Computed values

Task: estimate the r2SCAN+SOC result for In$_2$GaAsBi$_2$ [I$\bar{4}$m2, #119].
Answer: volume 33 Å³ per atom

Task: estimate the HSE06 result for FeB-type ZrGe.
Answer: volume 19 Å³ per atom